Computed values

formula & symmetry & experiment & functional & formation energy [eV atom⁻¹] \\
\hline
Ba1 Pd2 Si1 & Pmmn & - & r²SCAN & -0.75 \\
VRuB3 & Cmcm & - & r²SCAN & -0.55 \\
As3 Lu2 O12 Rb3 & Ia-3d & - & r²SCAN & -2.24 \\
Cs2 O9 Pb2 Si3 & R3 & - & r²SCAN & -2.39 \\
Mg1 Na2 O4 Si1 & Pna2$_{1}$ & - & r²SCAN & -2.67 \\
Ca2YO3 & C2/m & - & r²SCAN & -3.13 \\
Mo1 Sc1 Si1 & P4/nmm & - & GGA-PBEsol & -0.61 \\
cubic antiperovskite copper palladium nitride & - & - & r²SCAN & 0.05 \\
CsSnSb & Imm2 & - & r2SCAN+rVV10 & -0.42 \\
Ba4 O12 Sn1 Ti3 & Cm & - & r2SCAN+rVV10 & -3.25 \\
Bi1 Br3 Se1 Zn1 & P3m1 & - & r2SCAN+rVV10 & -0.76 \\
Al1 In1 Pd2 & Fm-3m & - & r²SCAN & -0.67 \\
As1 Ba1 Bi1 Mg1 & I4/mmm & - & r2SCAN+rVV10 & -1.01 \\
La3 Pb1 & Pm-3m & - & r²SCAN & -0.49 \\
Os2B3 & Cmcm & - & r²SCAN & 0.41 \\
Al2 Bi2 O7 Sr1 & C2/m & - & r²SCAN & -2.44 \\
Sr2PdH5 & I4mm & - & r²SCAN & -0.53 \\
Br2 Li4 S3 Ti1 & Imm2 & - & r²SCAN & -1.59 \\
Al1 N3 Ti4 & P-6m2 & - & r²SCAN & -1.59 \\
Ga1 Ge2 Te1 & P-3m1 & - & r2SCAN+D4 & -0.21 \\
Cd1 Cu2 S4 Si1 & Pmn2$_{1}$ & - & r²SCAN & -0.64 \\
B1 Ca1 Ir1 & P-6m2 & - & r²SCAN & -0.61 \\
Li1 Pd2 Y1 & Fm-3m & - & GGA-PBE & -0.68 \\
SbAsI4Br2 & P1 & - & r2SCAN+rVV10 & -0.36 \\
Mg1 Na1 Nb1 O4 & P3 & - & r²SCAN & -2.76 \\
silica & C2/m & SiO2 (phase not stated): formation enthalpy -910.7 kJ/mol (298 K) & r²SCAN & -3.00 \\
I4 K1 & P4/mcc & - & GGA-PBE & -0.44 \\
LaAlH6 & R-3 & - & r²SCAN & -0.42 \\
K1 O9 Ta1 W2 & P3m1 & - & r²SCAN & -2.53 \\
YAl2 & Fd-3m & formation enthalpy -151 kJ/mol (298 K) & r²SCAN & -0.58 \\
C8 Cl5 Mg4 Na13 O24 & F23 & - & r²SCAN & -2.04 \\
tungsten oxytribromide & C2/m & WOBr3 (phase not stated): formation enthalpy -527 kJ/mol (single crystal) & r2SCAN+rVV10 & -1.08 \\